DFT results

Task: estimate the PET-OMat-S+D3(BJ) (machine-learned potential) result for Sn5S4Se6 (P-3m1).
Answer: c44 8.33 GPa and Voigt-Reuss-Hill Poisson ratio ν_VRH 0.265

Task: estimate the PET-OMat-S (machine-learned potential) result for Cu3Pd2 (R-3m, No. 166).
Answer: isotropic shear modulus μ (Hill approximation) 54.62 GPa, VRH Young's modulus 146.1 GPa, c11 239.3 GPa, c12 104.7 GPa, c13 104.4 GPa and c33 243.4 GPa

Q: What does r2SCAN give for zinc-blende AlAs(110) surface (F-43m, No. 216) (4.0 Å film)?
A: The ionization potential (IP) is 5.95 eV.
Experiment gives AlAs (F-43m) an ionisation energy of 6 eV.

Q: What does PBE give for Hg3Cd3S3TeSe2(10-10) surface (P31m, No. 157) (19.3 Å film) (remark: doubtful: it includes the strain energy of another functional's geometry)?
A: The surface energy σ is 0.16 J/m².

Q: What does PET-MAD-S 1.6 (machine-learned potential) give for the (100) surface of Zr2Ti2NbN5 (C2/m) (18.2 Å film)?
A: The surface energy σ is 2.77 J/m².

Task: estimate the PBEsol result for LiGaTaS4 (Imma).
Answer: calculated band gap Eg 0.00 eV

Q: What does r2SCAN give for the (0001) surface of TaSi (P63/mmc) (19.7 Å film) (remark: doubtful)?
A: The mean density of states in a window of roughly ±0.2 eV centred on EF is 0.526 states/eV per atom.

Q: What does r2SCAN give for P_{N}[0] (next to 1 Al) in Al2InN2P (P3m1, No. 156) (24-atom cell)?
A: The mean density of states in a window of roughly ±0.4 eV centred on EF is 0.049 states/eV per atom.